[RPBE//rev-vdW-DF2] the reaction HCOOH* → HCOO* + H* on Mo(110) precovered with 1.7 C6H6 per nm², 1.75 nm² cell (remark: the clean surface's cell may differ in width): TS energy shift, covered minus clean surface, gas-referenced = 0.07 eV
[r²SCAN+rVV10//rev-vdW-DF2] dissociation of Ir(acac)3* into Ir(acac)2* and acac* on Ir(211) with 5.5 preadsorbed H atoms per nm², 1.82 nm² cell, acac: acetylacetonate (remark: the same calculation in rev-vdW-DF2 missed its lab check on clean surfaces' barriers; DFT didn't follow the whole path; the clean surface's value is doubtful; it binds differently on the clean surface): TS energy shift, covered minus clean surface, gas-referenced = 1.32 eV
[r²SCAN+rVV10//rev-vdW-DF2] Si3H8* → SiH3SiH2* + SiH3* on tetragonal MoSi2(112) (Si-terminated) with 1.8 C6H6/nm² preadsorbed, surface cell area 1.65 nm² (remark: the same calculation in rev-vdW-DF2 missed its lab check on clean surfaces' barriers; only an estimate, as no saddle converged; the clean surface's cell may differ in width): TS energy shift, covered minus clean surface, gas-referenced = 0.33 eV
[RPBE//rev-vdW-DF2] reaction HCOOH* → HCO* + OH* on Rh(111) precovered with 1.3 acac per nm², 1.57 nm² cell, acac: acetylacetonate (remark: the barrier may be too high, as the path starts above the reactants' lowest state; the clean surface's value is doubtful; the clean surface's cell may differ in width): TS energy shift, covered minus clean surface, gas-referenced = 0.05 eV
[r²SCAN+rVV10//rev-vdW-DF2] N2O* → N2* + O* on Ru(0001) with 0.6 p-cymene molecules per nm² preadsorbed, 1.59 nm² cell, cymene: p-cymene (remark: the same calculation in rev-vdW-DF2 missed its lab check on clean surfaces' barriers; the clean surface's value is doubtful; the clean surface's cell may differ in width): TS energy shift, covered minus clean surface, gas-referenced = 0.04 eV
[rev-vdW-DF2] NbBr4–Br bond-breaking step NbBr5* → NbBr4* + Br* on Si-terminated NbSi2(10-12) with 6.5 CH3 nm⁻² preadsorbed, surface cell area 1.53 nm² (remark: this method missed its lab check on clean surfaces' barriers; the barrier may be far too high, as the path may not begin at the reactant's lowest pose; the surface itself rearranges; the layer rearranges into a higher form than its reference, and a lower one may exist; may include a further rebuilding of the surface; only an estimate, as no saddle converged; it binds differently on the clean surface): TS energy shift, covered minus clean surface, gas-referenced = 2.61 eV
[optB88-vdW//rev-vdW-DF2] reaction H2O* + O* → 2 OH* on Ni/Si-terminated NiSi(111) precovered with 13.0 O per nm², surface cell area 1.16 nm² (remark: the same calculation in rev-vdW-DF2 missed its lab check on clean surfaces' barriers; the layer has a lower arrangement that the search missed; the surface itself rearranges; the layer rearranges into a lower form than its reference; may include a further rebuilding of the surface; the top lies below the separated reactants or products): TS energy shift, covered minus clean surface, gas-referenced = -1.99 eV
[optB88-vdW//rev-vdW-DF2] decomposition of adsorbed IrCl(CO)3 to adsorbed IrCl(CO)2 and CO over Al/Ir-terminated IrAl(110) with 15.6 preadsorbed iridium atoms per square nanometer, surface cell area 1.02 nm² (remark: the same calculation in rev-vdW-DF2 missed its lab check on clean surfaces' barriers; the barrier may be far too high, as the path may not begin at the reactant's lowest pose; the clean surface's value is doubtful): TS energy shift, covered minus clean surface, gas-referenced = -0.62 eV
[optB88-vdW//rev-vdW-DF2] cleavage of SiCl4* into SiCl3* and Cl* on CoSi(100) with Co/Si termination and 1.9 preadsorbed Cp per nm², surface cell area 1.56 nm² (remark: the same calculation in rev-vdW-DF2 missed its lab check on clean surfaces' barriers; DFT didn't follow the whole path; the clean surface's cell may differ in width): TS energy shift, covered minus clean surface, gas-referenced = -0.29 eV
[r²SCAN+rVV10//rev-vdW-DF2] reaction Ru(chd)(CO)3* → Ru(CO)3* + chd* on Al-terminated RuAl(100) precovered with 4.3 C2H5 per nm², 1.61 nm² cell, chd: 1,3-cyclohexadiene (remark: the same calculation in rev-vdW-DF2 missed its lab check on clean surfaces' barriers; the clean surface's value is doubtful; it binds differently on the clean surface): TS energy shift, covered minus clean surface, gas-referenced = 0.49 eV
[r²SCAN+rVV10//rev-vdW-DF2] I transfer to the surface (SiH2I2* → SiH2I* + I*) on the Si-terminated TaSi2(10-12) slab with a preadsorbed Cl layer of 9.2 atoms nm⁻², surface cell area 1.53 nm² (remark: the same calculation in rev-vdW-DF2 missed its lab check on clean surfaces' barriers; the layer has a lower arrangement that the search missed; the barrier may be too high, as the path starts above the reactants' lowest state; the surface itself rearranges; counts from the reactant's rearranged layer; the top may be too high, as its layer is in a higher form than the reactant's; may include a further rebuilding of the surface; the layer is metastable; DFT didn't follow the whole path; it binds differently on the clean surface): TS energy shift, covered minus clean surface, gas-referenced = 3.40 eV